Computed values

gas-phase dissociative electron attachment e⁻ + BMe(NMe2) → B(NMe2) + CH3⁻ | PBE0-D3(BJ)//ωB97X-D3(BJ) (remark: not checked against measurements) | thermochemical threshold E_th(0 K) 3.22 eV
gas-phase ion-pair formation e⁻ + Ga(allyl)2 → Ga(allyl)⁺ + allyl⁻ + e⁻ | PBE0-D3(BJ)//ωB97X-D3(BJ) (remark: not checked against measurements) | thermochemical threshold E_th(0 K) 7.42 eV
EI fragmentation SnCl(NH2)2 + e⁻ → [NH2]⁺ + SnCl(NH2) + 2e⁻ (gas phase) | B2GP-PLYP-D3(BJ)//ωB97X-D3(BJ) (remark: not checked against measurements) | thermochemical threshold E_th(0 K) 12.18 eV
gas-phase dissociative electron attachment e⁻ + Ta(allyl)Cl4 → TaCl4 + allyl⁻ | PBE0-D3(BJ)//ωB97X-D3(BJ) (remark: not checked against measurements) | thermochemical threshold E_th(0 K) 1.44 eV
formation of the SnH3⁺/Cl⁻ ion pair in electron collisions with free SnH3Cl molecules | B2GP-PLYP-D3(BJ)//ωB97X-D3(BJ) (remark: not checked against measurements) | thermochemical threshold E_th(0 K) 7.97 eV
gas-phase dissociative ionization e⁻ + SnCl3(OiPr) → SnCl3 + OiPr⁺ (rearranged) + 2 e⁻ | r²SCAN-D4//ωB97X-D3(BJ) (remark: not checked against measurements) | thermochemical threshold E_th(0 K) 8.60 eV
gas-phase EI fragmentation pathway RhF2Cl + e⁻ → RhF2 + Cl⁺ + 2e⁻ | PBE0-D3(BJ)//ωB97X-D3(BJ) (remark: not checked against measurements) | thermochemical threshold E_th(0 K) 15.06 eV
the gas-phase dissociative ionization e⁻ + HCOOH → O2CH + H⁺ + 2 e⁻, parent molecule: formic acid | B2GP-PLYP-D3(BJ)//ωB97X-D3(BJ) (remark: this method's mean absolute error is over its lab check's limit) | thermochemical threshold E_th(0 K) 18.36 eV
gas-phase dissociative ionization e⁻ + Hf(MeCp)2 → Hf(MeCp) + MeCp⁺ + 2 e⁻ | PBE0-D3(BJ)//ωB97X-D3(BJ) (remark: not checked against measurements; a ground state's spin is unsure) | thermochemical threshold E_th(0 K) 12.46 eV
HfO⁻ + OH channel of dissociative attachment to HfO(OH) in the gas phase | B2GP-PLYP-D3(BJ)//ωB97X-D3(BJ) (remark: not checked against measurements) | thermochemical threshold E_th(0 K) 4.23 eV
RhF(NH2)⁺ + F + 2e⁻ channel in electron ionization of gaseous RhF2(NH2) | B2GP-PLYP-D3(BJ)//ωB97X-D3(BJ) (remark: not checked against measurements; a ground state's spin is unsure; spin-contaminated) | thermochemical threshold E_th(0 K) 12.69 eV
gas-phase ion-pair formation e⁻ + SbH2(SMe) → SbH(SMe)⁺ + H⁻ + e⁻ | CCSD(T)//ωB97X-D3(BJ) (remark: not checked against measurements) | thermochemical threshold E_th(0 K) 9.32 eV
the gas-phase dissociative ionization e⁻ + GeFBr → GeBr + F⁺ + 2 e⁻ | ωB97M-V//ωB97X-D3(BJ) (remark: not checked against measurements) | thermochemical threshold E_th(0 K) 22.80 eV
the gas-phase dissociative electron attachment e⁻ + GaEt2Cl → GaEtCl + C2H5⁻ | CCSD(T)//ωB97X-D3(BJ) (remark: not checked against measurements) | thermochemical threshold E_th(0 K) 3.24 eV
the gas-phase dissociative electron attachment e⁻ + TaCl → Ta⁻ + Cl | CCSD(T)//ωB97X-D3(BJ) (remark: not checked against measurements; includes a large, rough spin-orbit shift; a ground state's spin is unsure; an atom's spin-orbit lowering may be too small) | thermochemical threshold E_th(0 K) 4.31 eV
gas-phase dissociative ionization e⁻ + GeCl3(SMe) → GeCl3⁺ + SMe + 2 e⁻ | B2GP-PLYP-D3(BJ)//ωB97X-D3(BJ) (remark: not checked against measurements) | thermochemical threshold E_th(0 K) 11.54 eV